Computed values

At the DFT-r2SCAN level, ReMoPSb3 (Cm, monoclinic) shows a formation energy of 0.06 eV per atom.

At the DD-PBE0 level, Mg3Al2P4 (C2/c, monoclinic) (at 3 GPa) shows a computed smallest direct gap of 2.017 eV and a median energy of the optical transitions of 5.169 eV.

At the DFT-PBEsol level, Au6CuAl2 (C2/m, monoclinic) (+3.6% biaxial strain in the (001) plane) shows a density of states within about 0.2 eV of the Fermi level of 0.297 states/eV per atom, an energy relative to the unstrained cell of 14.12 meV/atom and a mean in-plane stress, positive in tension of 4.206 GPa.

At the PET-OMat-S (machine-learned potential) level, Lu6PtIn2 (P-62m, hexagonal) shows a formation energy of -0.55 eV per atom.